With HSE, we obtain for the carbon-calcium pair (C_O–Ca_Hf) in baddeleyite-type hafnium oxide a net spin moment (charge +2) of 0 μB, a net spin moment (charge 0) of 2 μB, a net spin moment (charge -1) of 1 μB, a net spin moment (charge -3) of 1 μB and a net spin moment (charge -4) of 0 μB. With HSE, we obtain for Al on Si's site next to interstitial Cr in diamond cubic Si (Fd-3m) a net spin moment (charge +1) of 4 μB and a net spin moment (charge 0) of 5 μB. With HSE, we obtain for the magnesium-tantalum pair (Mg_Zr–Ta_Zr) in baddeleyite (zirconia) (remark: the host may rearrange around Mg_Zr–Ta_Zr(+2)) a net spin moment (charge +2) of 1 μB. Calculations on the phosphorus-vacancy pair (P_Ge–V_O) in alpha-quartz germanium dioxide (No. 152) with HSE (remark: P_Ge–v_O(+3) has rearranged away from the named sites; P_Ge–v_O(+3) may not be converged) yield a net spin moment (charge +3) of 0 μB. With HSE, we obtain for the vacancy-hydrogen pair (V_Si–H_i) in 4H-silicon carbide (remark: v_Si–H_i can rearrange into a lower defect) a net spin moment (charge 0) of 1 μB, a net spin moment (charge -2) of 1 μB and a net spin moment (charge -3) of 0 μB. With HSE, we obtain for S on P's site next to S on P's site in zinc-blende GaP (F-43m) a net spin moment (charge +2) of 0 μB. With HSE, we obtain for the carbon-magnesium pair (C_Si–Mg_Si) in β-silicon nitride (remark: some electrons of C_Si–Mg_Si(-4) may be the host's own; C_Si–Mg_Si(-4) may not be converged) a net spin moment (charge -4) of 0 μB. Calculations on C on N's site next to interstitial F in wurtzite GaN (P63mc) with HSE (remark: C_N–F_i(+1) can rearrange into a lower defect; the host may rearrange around C_N–F_i(+1); C_N–F_i can rearrange into a lower defect) yield a net spin moment (charge +1) of 1 μB. With HSE, we obtain for Ti on Al's site next to Zr on Al's site in alpha-Al2O3 (R-3c) a net spin moment (charge +2) of 0 μB, a net spin moment (charge +1) of 1 μB, a net spin moment (charge 0) of 2 μB and a net spin moment (charge -1) of 1 μB. Calculations on Ga on In's site next to interstitial O in bixbyite In2O3 (Ia-3) with HSE yield a net spin moment (charge +2) of 0 μB, a net spin moment (charge +1) of 1 μB and a net spin moment (charge 0) of 0 μB. With HSE, we obtain for the fluorine-vacancy pair (F_O–V_Zr) in ordered Hf0.5Zr0.5O2 (No. 7) (alloy in an ordered configuration) (remark: the host may rearrange around F_O–v_Zr(0); F_O–v_Zr can rearrange into a lower defect) a net spin moment (charge 0) of 1 μB. With HSE, we obtain for Ca on Y's site next to Ge on Y's site in cubic Y2O3 (Ia-3) a net spin moment (charge +2) of 2 μB, a net spin moment (charge +1) of 1 μB, a net spin moment (charge 0) of 0 μB and a net spin moment (charge -2) of 0 μB. With HSE, we obtain for interstitial H next to interstitial H in alpha-quartz SiO2 (P3221) a net spin moment (charge 0) of 0 μB. With HSE, we obtain for a magnesium substitutional on gallium (Mg_Ga) in beta-gallium oxide (No. 12) a net spin moment (charge +1) of 2 μB, a net spin moment (charge 0) of 1 μB and a net spin moment (charge -1) of 0 μB.